First-principles data

Task: estimate the DFT (r2SCAN) result for Al3Fe2Si (space group Fd-3m, #227).
Answer: maximum local magnetic moment 1.27 μ_B, μ_0M 0.00 T, magnitude of the spin polarisation P at the Fermi energy 0.00 % and energy by which FM order is favored over the best competing order -39 meV per magnetic atom

Q: What does Boltzmann equation in r2SCAN give for Ca4Al6O12Te (space group I-43m)?
A: The Wigner coherence term as a fraction of the total lattice thermal conductivity at 300 K (r2SCAN, Boltzmann transport) is 22.00 % and the mean relative phonon linewidth at 300 K (BTE, r2SCAN) is 3.10 %.